An Al atom (bonded to 4 O at 1.75 to 1.87 Å; 2.4 Å from the defect's centre; 0.1 Å into the amorphous Al2O3 from the interface) at an O vacancy with added H (charge +3; 1.6 Å into the amorphous Al2O3 from the interface) in a stack of Al₂O₃ (amorphous) on Ga₂O₃(2̄01) (β phase) was studied in HSE06 ΔSCF (remark: atoms' shifts narrowly missed their lab check; one small model of the interface; the glass has partly ordered; includes a wider rearrangement of the stack; atoms move off their sites; the passivant doesn't stay bonded at the defect; the frozen core made Al's shifts 12% off in test molecules), where its ΔBE (Al 2p, same atom, with defect minus without) equals 0.86 eV.